Simulation summary

[DFT (r2SCAN)] IrNiLaGe2 (P4/nmm, tetragonal): lightness (L*) = 75, colour parameter a* = 0.00, b* = 2, C* (CIELAB color) = 2
[DFT (r2SCAN)] Cr2RuC (R3m): lightness (L*) = 86, colour parameter a* = 0.00, b* = 1, C* (CIELAB color) = 1
[DFT (r2SCAN)] Zn2MgSc2 (P4/mbm, tetragonal): lightness (L*) = 84, colour parameter a* = -8, b* = 12, C* (CIELAB color) = 15
[DFT (r2SCAN)] InMgCaBa (F-43m, cubic): lightness (L*) = 83, colour parameter a* = -6, b* = 1, C* (CIELAB color) = 6
[DFT (r2SCAN)] SnInY (P3m1, trigonal): lightness (L*) = 76, colour parameter a* = 0.00, b* = -6, C* (CIELAB color) = 6
[DFT (r2SCAN)] La2Pd6GaB (Pmmn): lightness (L*) = 75, colour parameter a* = 0.00, b* = 3, C* (CIELAB color) = 3
[DFT (r2SCAN)] ordered YSe0.75S0.25 (Pm-3m, cubic): lightness (L*) = 85, colour parameter a* = -1, b* = 44, C* (CIELAB color) = 44
[DFT (r2SCAN)] VNbB3 (Cmcm, orthorhombic): lightness (L*) = 79, colour parameter a* = 0.00, b* = 6, C* (CIELAB color) = 6
[DFT (r2SCAN)] Ni15HfSi4 (P4/mmm, tetragonal): lightness (L*) = 84, colour parameter a* = -1, b* = 9, C* (CIELAB color) = 9
[DFT (r2SCAN)] Y4ZnIn3 (P4/mmm): lightness (L*) = 80, colour parameter a* = 0.00, b* = -2, C* (CIELAB color) = 2
[DFT (r2SCAN)] YGeSb (Cmcm, orthorhombic): lightness (L*) = 76, colour parameter a* = 1, b* = 0.00, C* (CIELAB color) = 1
[DFT (r2SCAN)] SnGa2Au2La (P-3m1, trigonal): lightness (L*) = 85, colour parameter a* = -1, b* = 4, C* (CIELAB color) = 4
[DFT (r2SCAN)] MoB (I41/amd): lightness (L*) = 84, colour parameter a* = -1, b* = 9, C* (CIELAB color) = 9
[DFT (r2SCAN)] Mg14NiZn (P-6m2): lightness (L*) = 94, colour parameter a* = 0.00, b* = -1, C* (CIELAB color) = 1
[r2SCAN+rVV10] BiLa2Te (R-3m, rhombohedral): lightness (L*) = 63, colour parameter a* = -1, b* = -4, C* (CIELAB color) = 4
[DFT (r2SCAN)] YHfPd2 (P4/mmm): lightness (L*) = 73, colour parameter a* = 6, b* = 15, C* (CIELAB color) = 16